DFT results

crystal, symmetry, functional, remark, result
ordered In0.5Ga0.5As, Pmm2, GGA-PBEsol, without LO-TO splitting, top optical phonon 196 cm-1
AgCd2GaTe4, I-42m, MS1, -, mean electron mass 0.06 m_e